DFT results

HSE12s+SOC gives C4H4GaI3N2 (P-1) (+0.8% biaxial strain in the (001) plane) a calculated minimum vertical band gap of 3.207 eV.